First-principles data

Formula  Space group  Case  Method  Remark  Result
Pt₂Bi₃Te  P-3, trigonal  Br(Te), 1 of 6 replaced  HSE06  -  density of states within about 0.4 eV of the Fermi level 0.363 states/eV per atom
GaAlAsSb  Pmc2₁, orthorhombic  (010) facet, 14.4 Å thick  r²SCAN  -  surface energy 0.52 J/m2
Ti₃Pd₄  R-3, rhombohedral  neutral V(Ti), 28-atom host supercell, Pd-rich regime  LDA  doubtful: it includes the strain energy of another functional's geometry  defect formation energy 0.86 eV
Li2FeBr4  Cmmm  -  HSE06  doubtful: two programs disagree under PBEsol  theoretical widest gap near the Fermi level 3.352 eV
SrRuIrGa₂  I-4m2, tetragonal  (100) facet, 8.5 Å thick  HSE06  doubtful: it includes the strain energy of another functional's geometry  surface energy 1.52 J/m2
pyrite-type SiN₂  -  Mo(Si), 1 of 16 replaced  HSE06  -  lattice constant a 4.461 Å; mean distance from the doped site to its 6 nearest neighbours 2.031 Å; change in volume per atom 2.743 %
Ti₃MoPt  Cmcm, orthorhombic  (001) facet, 4.4 Å thick  r²SCAN+SOC  -  theoretical band gap 0.00 eV
CuFeBr3I  P1  Se substituting for Br (site 2 of 3), 1 in 12  r²SCAN+rVV10  doubtful: it includes the strain energy of another functional's geometry  substitution energy 1.63 eV
4Hb-tantalum disulphide  -  free-standing 2D crystal, 1-layer  LDA  -  density of states within about 0.2 eV of the Fermi level 0.542 states/eV per atom
Ba3NiO4  R-3c  Ga substituting for Ni, 1 in 4  r²SCAN  -  substitution energy -0.97 eV
Y5Cd  P4/mmm  -  PET-MAD-S 1.6 (machine-learned potential)  -  volume 31.0 Å³/atom
FeCu₂Al₄  I4/mmm, tetragonal  -  r²SCAN  -  energy of formation -0.18 eV/atom
CuSbTe  P2₁3, cubic  S(Te), 1 of 8 replaced  r²SCAN  -  lattice constant a 6.505 Å; mean distance from the doped site to its 4 nearest neighbours 2.556 Å; change in volume per atom -2.001 %
BaCa₂MgSi₂O₈  P-3, trigonal  Na(Ca), 1 of 6 replaced  mBJ  -  theoretical widest gap near the Fermi level 6.867 eV; theoretical gap between filled and empty levels 0.000 eV
Ti₃Nb₂C₂N₃  I4/mmm, tetragonal  -  vdW-DF2  -  density of states within about 0.4 eV of the Fermi level 0.414 states/eV per atom
TaRh₃  -  (0001) slab, roughly 11 angstroms thick  r²SCAN  -  density of states within about 0.2 eV of the Fermi level 0.925 states/eV per atom